Au on Si's site in 3C-SiC in F-43m (neutral, 3 unpaired electrons) was studied in DFT (r2SCAN), where its displacement of Au from the lattice site equals 0.00 Å.